First-principles data

HSE06//r²SCAN+rVV10 predicts that the clean p(2×2)-reconstructed Ge(100) surface with asymmetric (buckled) dimers after uptake of 3.1 S atoms/nm² (periodic surface cell, 1.28 nm² in area) (remark: a rebuilt layer, which a real surface needn't reach; r2SCAN+rVV10 missed its lab check on level shifts) has a vacuum level shift relative to the unmodified surface, referenced to the electrostatic potential deep in the slab of 0.94 eV.